compound  case  method  remark  O K-edge absorption threshold (taken at a cross-section of 0.25 Mb) [eV]  intensity-weighted mean energy of the O K-edge absorption (528–548 eV) [eV]  X-ray absorption peak energy E$_p$ (O K edge, 1st of 2 peaks) [eV]  O K-edge XAS peak position (peak 2 of 2) [eV]
amorphous oxide of In and Zn in the atomic ratio 1:5  O atom (neighbours Zn at 1.97 Å (which has 4 O), Zn at 1.98 Å (4 O), Zn at 1.99 Å (4 O), In at 2.10 Å (5 O); 3.58 Å from the defect) at an O vacancy (charge +2; the missing O was bonded to 1 In and 2 Zn; nearest metals In at 2.1 Å, Zn at 2.3 Å, Zn at 2.4 Å, Zn at 3.1 Å and Zn at 3.1 Å), smeared by 1 eV, energy axis anchored to the peak position measured for ZnO  LAK with a full core hole on r2SCAN geometries  such values missed their lab check; a learned potential made the glass  531.89  538.65  534.0  537.8
amorphous oxide of In and Zn in the atomic ratio 2:1  O atom (neighbours In at 2.07 Å (which has 5 O), In at 2.14 Å (6 O), In at 2.20 Å (6 O)), defect-free quenched configuration #5, spectral broadening 1 eV, measured ZnO peak used as the energy calibration standard  LAK with a full core hole on r2SCAN geometries  such values missed their lab check; a learned potential made the glass  530.91  538.21  533.1  538.7